Calculated properties

TiSi2(010) [Cmcm] on TmOI(001)
functional: r2SCAN+rVV10
remark: this method failed a lab check: work of separation
work of separation: 0.49 J/m²

Pnnm InS(010) on P21/c Ba3P14(10-1)
functional: r2SCAN+rVV10
work of separation: 0.53 J/m²
shortest distance across: 2.07 Å
interface dipole: 1.31 eV

Ag(001)/Ta-ended Ta2B(001)
functional: r2SCAN+rVV10
work of separation: 3.36 J/m²
work of adhesion (at most twice the metal's surface energy): 2.59 J/m²
contact angle: 0 degrees
spacing: 2.41 Å

WSi2(001) on Ni3Se2(10-11)
functional: r2SCAN+rVV10
work of separation: 2.16 J/m²
shortest distance across: 2.14 Å
contact potential: -0.01 eV